{"formula": "tetragonal Ni8Zn", "sg": "I4/mmm", "case": "uniaxially strained by +2% along [110]", "xc": "PET-OMat-S (machine-learned potential)", "total energy per atom referenced to zero strain [meV/atom]": 1.892, "uniaxial tensile stress (negative in compression) [GPa]": 2.818}